* a-InGaZnO4, In atom (bonded to 5 O; 3.28 Å from the defect) at interstitial H (charge -1; as a hydroxyl; nearest metals Zn at 2.4 Å, In at 2.6 Å, In at 2.6 Å, Zn at 2.8 Å and In at 3.2 Å): HSE06 on r2SCAN geometries (remark: such values missed their lab check, which had only other elements; a learned potential made the glass; it may ionize in a larger cell; metals trap two of the electrons, and in HSE06 such forms are almost never as stable as charge +1; includes a lasting rearrangement of the glass) nuclear quadrupole interaction constant C_Q(¹¹⁵In) -113 MHz
* a-In–Ga–Zn–O with cation ratio In:Ga:Zn = 4:2:3, In atom (bonded to 6 O at 2.06 to 2.57 Å), defect-free, melt-quenched sample 5: DFT-r2SCAN (remark: such values missed their lab check, which had only other elements; a learned potential made the glass) nuclear quadrupole interaction constant C_Q(¹¹⁵In) -189 MHz, quadrupolar asymmetry parameter ηQ 0.82
* a-In–Ga–Zn–O with cation ratio In:Ga:Zn = 1:1:2, In atom (bonded to 5 O; 3.50 Å from the defect) at interstitial H (charge -1; as a hydroxyl; nearest metals Zn at 2.4 Å, Zn at 2.5 Å, In at 2.7 Å, Zn at 2.8 Å and Zn at 3.3 Å): HSE06 on r2SCAN geometries (remark: such values missed their lab check, which had only other elements; a learned potential made the glass; metals trap two of the electrons, and in HSE06 such forms are almost never as stable as charge +1; includes a lasting rearrangement of the glass) nuclear quadrupole interaction constant C_Q(¹¹⁵In) 283 MHz
* a-In–Ga–Zn–O with cation ratio In:Ga:Zn = 2:1:1, In atom (bonded to 6 O; 3.64 Å from the defect) at interstitial H (charge -1; as a hydroxyl; nearest metals Ga at 2.4 Å, Ga at 2.7 Å, In at 2.7 Å, Ga at 2.8 Å and Ga at 3.1 Å): HSE06 on r2SCAN geometries (remark: such values missed their lab check, which had only other elements; a learned potential made the glass; the structure isn't a minimum in HSE06; it may ionize in a larger cell; metals trap two of the electrons, and in HSE06 such forms are almost never as stable as charge +1; the sign means little, as η is near 1) nuclear quadrupole interaction constant C_Q(¹¹⁵In) -201 MHz
* a-In–Ga–Zn–O with cation ratio In:Ga:Zn = 3:1:1, In atom (bonded to 5 O at 2.06 to 2.35 Å), defect-free, melt-quenched sample 2: DFT-r2SCAN (remark: such values missed their lab check, which had only other elements; a learned potential made the glass) nuclear quadrupole interaction constant C_Q(¹¹⁵In) -262 MHz, quadrupolar asymmetry parameter ηQ 0.81
* a-In–Ga–Zn–O with cation ratio In:Ga:Zn = 5:1:3, In atom (bonded to 6 O; 3.72 Å from the defect) at an O vacancy (charge 0; the missing O was bonded to 2 In, 1 Ga and 1 Zn; nearest metals In at 1.6 Å, In at 2.0 Å, Zn at 2.5 Å, Ga at 2.8 Å and Zn at 3.6 Å): DFT-r2SCAN (remark: such values missed their lab check, which had only other elements; a learned potential made the glass) nuclear quadrupole interaction constant C_Q(¹¹⁵In) 189 MHz, quadrupolar asymmetry parameter ηQ 0.30
* amorphous In-Ga oxide (In:Ga = 1:2), In atom (bonded to 5 O; 2.18 Å from the defect) at an O vacancy (charge +2; the missing O was bonded to 4 In; nearest metals In at 2.0 Å, In at 2.2 Å, In at 2.5 Å, Ga at 3.2 Å and In at 3.5 Å): HSE06 on r2SCAN geometries (remark: such values missed their lab check, which had only other elements; a learned potential made the glass; includes a lasting rearrangement of the glass) nuclear quadrupole interaction constant C_Q(¹¹⁵In) -325 MHz
* a-In2O3, In atom (bonded to 5 O at 2.08 to 2.27 Å) (the lower in coupling of 2 such), defect-free, melt-quenched sample 2: LAK on r2SCAN geometries (remark: such values missed their lab check, which had only other elements; a learned potential made the glass) nuclear quadrupole interaction constant C_Q(¹¹⁵In) -167 MHz
* a-In–Ga–Zn–O with cation ratio In:Ga:Zn = 10:1:1, In atom (bonded to 5 O at 2.10 to 2.22 Å), defect-free, melt-quenched sample 1: HSE06 on r2SCAN geometries (remark: such values missed their lab check, which had only other elements; a learned potential made the glass) nuclear quadrupole interaction constant C_Q(¹¹⁵In) -126 MHz
* a-In-Zn-O (cation ratio In:Zn = 1:1), In atom (bonded to 5 O at 2.00 to 2.42 Å), defect-free, melt-quenched sample 3: r2SCAN with semicore states (remark: such values missed their lab check, which had only other elements; a learned potential made the glass) nuclear quadrupole interaction constant C_Q(¹¹⁵In) -315 MHz
* a-In–Ga–Zn–O with cation ratio In:Ga:Zn = 1:2:1, In atom (bonded to 6 O at 2.06 to 2.50 Å), defect-free, melt-quenched sample 4: LAK on r2SCAN geometries (remark: such values missed their lab check, which had only other elements; a learned potential made the glass) nuclear quadrupole interaction constant C_Q(¹¹⁵In) 225 MHz
* a-In-Zn-O (cation ratio In:Zn = 1:2), In atom (bonded to 6 O; 3.76 Å from the defect) at an O vacancy holding one H (charge -1; as H on metal; the missing O was bonded to 4 In; nearest metals In at 1.9 Å, In at 2.2 Å, In at 2.3 Å, In at 2.7 Å and Zn at 2.9 Å): LAK on r2SCAN geometries (remark: such values missed their lab check, which had only other elements; a learned potential made the glass; it may ionize in a larger cell; metals trap two of the electrons, and in HSE06 such forms are almost never as stable as charge +1) nuclear quadrupole interaction constant C_Q(¹¹⁵In) 332 MHz
* a-In–Ga–Zn–O with cation ratio In:Ga:Zn = 5:1:6, In atom (neighbours O at 2.03, 2.09, 2.10, 2.16 and 2.37 Å; nearest metal In at 3.09 Å; 2.66 Å from the defect) at interstitial H (charge +1; as a hydroxyl; nearest metals In at 2.6 Å, In at 2.6 Å, In at 2.7 Å, In at 2.8 Å and Zn at 3.5 Å): LAK on r2SCAN geometries (remark: such values missed their lab check, which had only other elements; a learned potential made the glass; includes a lasting rearrangement of the glass) nuclear quadrupole interaction constant C_Q(¹¹⁵In) -265 MHz, quadrupolar asymmetry parameter ηQ 0.49
* a-In–Ga–Zn–O with cation ratio In:Ga:Zn = 4:1:1, In atom (with a share of the trapped electrons; neighbours O at 2.13, 2.14, 2.18 and 2.49 Å; nearest metal In at 2.82 Å; 5.17 Å from the defect) at interstitial H (charge -1; as a hydroxyl; nearest metals In at 2.4 Å, Zn at 2.5 Å, In at 2.5 Å, In at 2.8 Å and In at 2.9 Å): HSE06 on r2SCAN geometries (remark: such values missed their lab check, which had only other elements; a learned potential made the glass; metals trap two of the electrons, and in HSE06 such forms are almost never as stable as charge +1; includes a lasting rearrangement of the glass; the sign means little, as η is near 1) nuclear quadrupole interaction constant C_Q(¹¹⁵In) -221 MHz, quadrupolar asymmetry parameter ηQ 0.93
* a-In–Ga–Zn–O with cation ratio In:Ga:Zn = 3:1:2, In atom (bonded to 6 O at 2.09 to 2.63 Å), defect-free, melt-quenched sample 4: HSE06 on r2SCAN geometries (remark: such values missed their lab check, which had only other elements; a learned potential made the glass) nuclear quadrupole interaction constant C_Q(¹¹⁵In) 310 MHz
* a-In–Ga–Zn–O with cation ratio In:Ga:Zn = 2:3:1, In atom (bonded to 5 O and 1 H; to 6 O without the defect; 2.19 Å from the defect) at an O vacancy holding one H (charge +1; as H on metal; the missing O was bonded to 1 In and 2 Ga; nearest metals Ga at 1.8 Å, In at 2.2 Å, Ga at 2.9 Å, Ga at 3.4 Å and Ga at 3.6 Å): HSE06 on r2SCAN geometries (remark: such values missed their lab check, which had only other elements; a learned potential made the glass; includes a lasting rearrangement of the glass; the sign means little, as η is near 1) nuclear quadrupole interaction constant C_Q(¹¹⁵In) -164 MHz
* a-In-Ga-O (cation ratio In:Ga = 1:1), In atom (bonded to 4 O and 1 H; to 4 O without the defect; 2.30 Å from the defect) at interstitial H (charge -1; as H on metal; nearest metals In at 1.8 Å, Ga at 2.1 Å, In at 2.3 Å, Ga at 3.3 Å and In at 3.4 Å): HSE06 on r2SCAN geometries (remark: such values missed their lab check, which had only other elements; a learned potential made the glass; usually not the lowest form at this charge; the sign means little, as η is near 1) nuclear quadrupole interaction constant C_Q(¹¹⁵In) 242 MHz
* a-In–Ga–Zn–O with cation ratio In:Ga:Zn = 3:2:1, In atom (bonded to 6 O; 2.67 Å from the defect) at interstitial H (charge -1; as a hydroxyl; nearest metals Zn at 2.5 Å, Ga at 2.5 Å, In at 2.7 Å, In at 2.8 Å and Ga at 3.0 Å): DFT-r2SCAN (remark: such values missed their lab check, which had only other elements; a learned potential made the glass; metals trap two of the electrons, and in HSE06 such forms are almost never as stable as charge +1) nuclear quadrupole interaction constant C_Q(¹¹⁵In) 132 MHz, quadrupolar asymmetry parameter ηQ 0.73
* a-In-Ga-O (cation ratio In:Ga = 3:1), In atom (bonded to 6 O at 2.08 to 2.51 Å), defect-free, melt-quenched sample 4: HSE06 on r2SCAN geometries (remark: such values missed their lab check, which had only other elements; a learned potential made the glass) nuclear quadrupole interaction constant C_Q(¹¹⁵In) -155 MHz
* a-In-Zn-O (cation ratio In:Zn = 1:3), In atom (bonded to 6 O at 2.10 to 2.57 Å), defect-free, melt-quenched sample 1: r2SCAN with semicore states (remark: such values missed their lab check, which had only other elements; a learned potential made the glass) nuclear quadrupole interaction constant C_Q(¹¹⁵In) 275 MHz
* a-In–Ga–Zn–O with cation ratio In:Ga:Zn = 1:3:2, In atom (bonded to 5 O at 2.06 to 2.36 Å), defect-free, melt-quenched sample 4: HSE06 on r2SCAN geometries (remark: such values missed their lab check, which had only other elements; a learned potential made the glass) nuclear quadrupole interaction constant C_Q(¹¹⁵In) -294 MHz